r2SCAN meta-GGA gives AlHg2PSe2 [Imm2] an ion-clamped dielectric constant (r²SCAN) of 9.10.
r²SCAN+rVV10 gives BaCuScTe3 [Cmcm] a magnetic moment per atom of 0.0 μB per atom.
r2SCAN meta-GGA predicts that Ba3Ge2C6H3 [R3m] has a r2SCAN electron-phonon resistivity at 300 K in the lowest-resistivity direction of 11.96 μΩ cm, a maximum-to-minimum directional resistivity ratio from the r²SCAN functional of 79.59, a r2SCAN electron-phonon resistivity at 77 K in the Ziman approximation of 2.28 μΩ cm, a temperature coefficient of the phonon-limited resistivity at 300 K of 0.638 % per K, a τ_Drude (300 K, r2SCAN) of 36.8 fs and a r2SCAN plasma frequency of 2.73 eV.
r²SCAN+D4 predicts that AgBiI4 (silver tetraiodobismuthate) [P2/m] has a mean atomic volume of 39 A^3/atom.